First-principles data

| Compound | Space group | Functional | K0 [GPa] |
|---|---|---|---|
| Sr2CaAu4Ga3 | P-4m2 | r2SCAN meta-GGA | 61 |
| Mg6Rh2Cu | P4_2/mnm | r2SCAN meta-GGA | 77 |
| BaFe2F7 | P-1 | r²SCAN+U | 60 |
| BaCa2LaAg4 | R-3m | r2SCAN meta-GGA | 34 |